When Ba2Pt4CuSb3 [P-4m2] is calculated with r2SCAN, the ħω_p is 3.98 eV, the root-mean-square Fermi velocity is 5.75 ×10⁵ m/s, the figure of merit ρ0λ is 18.5 ×10⁻¹⁶ Ω m², the minimum plasma frequency is 2.92 eV, the maximum plasma frequency is 4.41 eV and the resistivity–mean free path product along the best axis is 15.1 ×10⁻¹⁶ Ω m².
We ran r2SCAN on La3Rh9Sn3Si2 [P-62m] and found that its ħω_p is 2.59 eV, its root-mean-square Fermi velocity is 4.88 ×10⁵ m/s, its figure of merit ρ0λ is 36.9 ×10⁻¹⁶ Ω m², its minimum plasma frequency is 1.60 eV, its maximum plasma frequency is 3.87 eV and its resistivity–mean free path product along the best axis is 17.7 ×10⁻¹⁶ Ω m².
We ran r2SCAN on CrCo5P [P4/mmm] and found that its ħω_p is 3.28 eV, its root-mean-square Fermi velocity is 2.49 ×10⁵ m/s, its figure of merit ρ0λ is 13.2 ×10⁻¹⁶ Ω m², its minimum plasma frequency is 2.98 eV, its maximum plasma frequency is 3.42 eV and its resistivity–mean free path product along the best axis is 11.5 ×10⁻¹⁶ Ω m².
When La2Ru2Al [Cmce] is calculated with r2SCAN, the ħω_p is 2.87 eV, the root-mean-square Fermi velocity is 3.41 ×10⁵ m/s, the figure of merit ρ0λ is 22.7 ×10⁻¹⁶ Ω m², the minimum plasma frequency is 2.72 eV, the maximum plasma frequency is 3.00 eV and the resistivity–mean free path product along the best axis is 20.2 ×10⁻¹⁶ Ω m².
When YPd2Zn2 [I4/mmm] is calculated with r2SCAN, the ħω_p is 5.69 eV, the root-mean-square Fermi velocity is 7.18 ×10⁵ m/s, the figure of merit ρ0λ is 11.7 ×10⁻¹⁶ Ω m², the minimum plasma frequency is 5.23 eV, the maximum plasma frequency is 5.91 eV and the resistivity–mean free path product along the best axis is 10.8 ×10⁻¹⁶ Ω m².
We ran r2SCAN on Fe4Pd4Pt [I4/mmm] and found that its ħω_p is 5.57 eV, its root-mean-square Fermi velocity is 4.70 ×10⁵ m/s, its figure of merit ρ0λ is 11.3 ×10⁻¹⁶ Ω m², its minimum plasma frequency is 5.48 eV, its maximum plasma frequency is 5.61 eV and its resistivity–mean free path product along the best axis is 9.47 ×10⁻¹⁶ Ω m².
We ran r2SCAN on La2MgIr2 [P4/mbm] and found that its ħω_p is 2.10 eV, its root-mean-square Fermi velocity is 5.20 ×10⁵ m/s, its figure of merit ρ0λ is 60.6 ×10⁻¹⁶ Ω m², its minimum plasma frequency is 1.43 eV, its maximum plasma frequency is 2.37 eV and its resistivity–mean free path product along the best axis is 49.7 ×10⁻¹⁶ Ω m².
We ran r2SCAN on ScPdPt [Cmcm] and found that its ħω_p is 4.92 eV, its root-mean-square Fermi velocity is 6.41 ×10⁵ m/s, its figure of merit ρ0λ is 13.8 ×10⁻¹⁶ Ω m², its minimum plasma frequency is 4.48 eV, its maximum plasma frequency is 5.37 eV and its resistivity–mean free path product along the best axis is 11.3 ×10⁻¹⁶ Ω m².
When CaAu2In5 [Immm] is calculated with r2SCAN, the ħω_p is 4.97 eV, the root-mean-square Fermi velocity is 8.65 ×10⁵ m/s, the figure of merit ρ0λ is 18.1 ×10⁻¹⁶ Ω m², the minimum plasma frequency is 4.37 eV, the maximum plasma frequency is 5.73 eV and the resistivity–mean free path product along the best axis is 13.7 ×10⁻¹⁶ Ω m².
We ran r2SCAN on MgAu6 [P4/mmm] and found that its ħω_p is 6.34 eV, its root-mean-square Fermi velocity is 10.4 ×10⁵ m/s, its figure of merit ρ0λ is 13.5 ×10⁻¹⁶ Ω m², its minimum plasma frequency is 6.15 eV, its maximum plasma frequency is 6.71 eV and its resistivity–mean free path product along the best axis is 12.2 ×10⁻¹⁶ Ω m².
We ran r2SCAN on La6Pt13In4 [Im-3m] and found that its ħω_p is 2.08 eV, its root-mean-square Fermi velocity is 2.78 ×10⁵ m/s and its figure of merit ρ0λ is 35.0 ×10⁻¹⁶ Ω m².
When W13Mn3 [Amm2] is calculated with r2SCAN, the ħω_p is 3.71 eV, the root-mean-square Fermi velocity is 4.16 ×10⁵ m/s, the figure of merit ρ0λ is 18.9 ×10⁻¹⁶ Ω m², the minimum plasma frequency is 3.69 eV, the maximum plasma frequency is 3.75 eV and the resistivity–mean free path product along the best axis is 18.8 ×10⁻¹⁶ Ω m².
When CuAuZn6 [P-1] is calculated with r2SCAN, the ħω_p is 7.18 eV, the root-mean-square Fermi velocity is 11.2 ×10⁵ m/s, the figure of merit ρ0λ is 11.2 ×10⁻¹⁶ Ω m², the minimum plasma frequency is 7.15 eV, the maximum plasma frequency is 7.23 eV and the resistivity–mean free path product along the best axis is 10.9 ×10⁻¹⁶ Ω m².
We ran r2SCAN+U on AgCr(PO4)2 [P-1] and found that its ħω_p is 0.25 eV, its root-mean-square Fermi velocity is 1.00 ×10⁵ m/s, its figure of merit ρ0λ is 903 ×10⁻¹⁶ Ω m², its minimum plasma frequency is 0.19 eV, its maximum plasma frequency is 0.31 eV and its resistivity–mean free path product along the best axis is 613 ×10⁻¹⁶ Ω m².
We ran r2SCAN on LaZnZr2N4 [Cmcm] and found that its ħω_p is 2.74 eV, its root-mean-square Fermi velocity is 4.85 ×10⁵ m/s, its figure of merit ρ0λ is 36.0 ×10⁻¹⁶ Ω m², its minimum plasma frequency is 1.41 eV, its maximum plasma frequency is 4.28 eV and its resistivity–mean free path product along the best axis is 16.9 ×10⁻¹⁶ Ω m².
When BaLaAl [Cmcm] is calculated with r2SCAN, the ħω_p is 1.69 eV, the root-mean-square Fermi velocity is 2.35 ×10⁵ m/s, the figure of merit ρ0λ is 47.4 ×10⁻¹⁶ Ω m², the minimum plasma frequency is 0.57 eV, the maximum plasma frequency is 2.21 eV and the resistivity–mean free path product along the best axis is 28.9 ×10⁻¹⁶ Ω m².
When ordered RhGe0.25Si0.75 [Pm] is calculated with r2SCAN, the ħω_p is 2.60 eV, the root-mean-square Fermi velocity is 3.41 ×10⁵ m/s, the figure of merit ρ0λ is 26.6 ×10⁻¹⁶ Ω m², the minimum plasma frequency is 1.31 eV, the maximum plasma frequency is 3.61 eV and the resistivity–mean free path product along the best axis is 14.6 ×10⁻¹⁶ Ω m².
When Zr2Ru3In [P4/mmm] is calculated with r2SCAN, the ħω_p is 4.58 eV, the root-mean-square Fermi velocity is 5.80 ×10⁵ m/s, the figure of merit ρ0λ is 15.1 ×10⁻¹⁶ Ω m², the minimum plasma frequency is 4.50 eV, the maximum plasma frequency is 4.62 eV and the resistivity–mean free path product along the best axis is 14.4 ×10⁻¹⁶ Ω m².
When Fe5PdPt6 [Cmmm] is calculated with r2SCAN, the ħω_p is 5.09 eV, the root-mean-square Fermi velocity is 5.19 ×10⁵ m/s, the figure of merit ρ0λ is 13.5 ×10⁻¹⁶ Ω m², the minimum plasma frequency is 4.84 eV, the maximum plasma frequency is 5.37 eV and the resistivity–mean free path product along the best axis is 11.3 ×10⁻¹⁶ Ω m².
When HfZrTiNi2Pd2As4 [Pm] is calculated with r2SCAN, the ħω_p is 0.97 eV, the root-mean-square Fermi velocity is 2.18 ×10⁵ m/s, the figure of merit ρ0λ is 127 ×10⁻¹⁶ Ω m², the minimum plasma frequency is 0.76 eV, the maximum plasma frequency is 1.10 eV and the resistivity–mean free path product along the best axis is 101 ×10⁻¹⁶ Ω m².
When BaNi2Rh [Pmmn] is calculated with r2SCAN, the ħω_p is 2.65 eV, the root-mean-square Fermi velocity is 3.00 ×10⁵ m/s, the figure of merit ρ0λ is 21.8 ×10⁻¹⁶ Ω m², the minimum plasma frequency is 0.93 eV, the maximum plasma frequency is 3.35 eV and the resistivity–mean free path product along the best axis is 13.0 ×10⁻¹⁶ Ω m².
When AgSeF6 [P312] is calculated with r2SCAN, the ħω_p is 2.12 eV, the root-mean-square Fermi velocity is 3.08 ×10⁵ m/s, the figure of merit ρ0λ is 34.2 ×10⁻¹⁶ Ω m², the minimum plasma frequency is 1.88 eV, the maximum plasma frequency is 2.54 eV and the resistivity–mean free path product along the best axis is 23.8 ×10⁻¹⁶ Ω m².
We ran r2SCAN on NbVSn [I4mm] and found that its ħω_p is 3.23 eV, its root-mean-square Fermi velocity is 4.06 ×10⁵ m/s, its figure of merit ρ0λ is 20.4 ×10⁻¹⁶ Ω m², its minimum plasma frequency is 3.21 eV, its maximum plasma frequency is 3.27 eV and its resistivity–mean free path product along the best axis is 20.0 ×10⁻¹⁶ Ω m².
When YCo2SiP [I4mm] is calculated with r2SCAN, the ħω_p is 4.50 eV, the root-mean-square Fermi velocity is 5.17 ×10⁵ m/s, the figure of merit ρ0λ is 13.0 ×10⁻¹⁶ Ω m², the minimum plasma frequency is 3.90 eV, the maximum plasma frequency is 5.50 eV and the resistivity–mean free path product along the best axis is 9.30 ×10⁻¹⁶ Ω m².
When BaPd2GeSe4 [I-42m] is calculated with r2SCAN+rVV10, the ħω_p is 1.87 eV, the root-mean-square Fermi velocity is 4.02 ×10⁵ m/s, the figure of merit ρ0λ is 58.3 ×10⁻¹⁶ Ω m², the minimum plasma frequency is 1.65 eV, the maximum plasma frequency is 1.97 eV and the resistivity–mean free path product along the best axis is 54.1 ×10⁻¹⁶ Ω m².
When Ag3TiBr2F6 [C2/m] is calculated with r2SCAN, the ħω_p is 1.17 eV, the root-mean-square Fermi velocity is 1.49 ×10⁵ m/s, the figure of merit ρ0λ is 60.2 ×10⁻¹⁶ Ω m², the minimum plasma frequency is 0.81 eV, the maximum plasma frequency is 1.45 eV and the resistivity–mean free path product along the best axis is 40.9 ×10⁻¹⁶ Ω m².
We ran r2SCAN on V6CoSi [Pm-3] and found that its ħω_p is 2.55 eV, its root-mean-square Fermi velocity is 1.54 ×10⁵ m/s and its figure of merit ρ0λ is 13.3 ×10⁻¹⁶ Ω m².
When LaPd3Ge2 [C2/m] is calculated with r2SCAN, the ħω_p is 2.68 eV, the root-mean-square Fermi velocity is 3.44 ×10⁵ m/s, the figure of merit ρ0λ is 26.1 ×10⁻¹⁶ Ω m², the minimum plasma frequency is 2.32 eV, the maximum plasma frequency is 3.10 eV and the resistivity–mean free path product along the best axis is 20.4 ×10⁻¹⁶ Ω m².
When Mg3CuGa2 [Ibam] is calculated with r2SCAN, the ħω_p is 5.92 eV, the root-mean-square Fermi velocity is 9.09 ×10⁵ m/s, the figure of merit ρ0λ is 13.7 ×10⁻¹⁶ Ω m², the minimum plasma frequency is 4.24 eV, the maximum plasma frequency is 6.81 eV and the resistivity–mean free path product along the best axis is 10.8 ×10⁻¹⁶ Ω m².
When Sc5MgZr4 [P4/mmm] is calculated with r2SCAN, the ħω_p is 2.76 eV, the root-mean-square Fermi velocity is 2.53 ×10⁵ m/s, the figure of merit ρ0λ is 18.7 ×10⁻¹⁶ Ω m², the minimum plasma frequency is 1.25 eV, the maximum plasma frequency is 3.26 eV and the resistivity–mean free path product along the best axis is 13.5 ×10⁻¹⁶ Ω m².
We ran r2SCAN on YScNi [P21/m] and found that its ħω_p is 2.17 eV, its root-mean-square Fermi velocity is 1.91 ×10⁵ m/s, its figure of merit ρ0λ is 21.7 ×10⁻¹⁶ Ω m², its minimum plasma frequency is 1.61 eV, its maximum plasma frequency is 2.96 eV and its resistivity–mean free path product along the best axis is 11.9 ×10⁻¹⁶ Ω m².
When Ni6GeSb [Pmm2] is calculated with r2SCAN, the ħω_p is 4.86 eV, the root-mean-square Fermi velocity is 4.12 ×10⁵ m/s, the figure of merit ρ0λ is 8.91 ×10⁻¹⁶ Ω m², the minimum plasma frequency is 4.07 eV, the maximum plasma frequency is 5.49 eV and the resistivity–mean free path product along the best axis is 6.93 ×10⁻¹⁶ Ω m².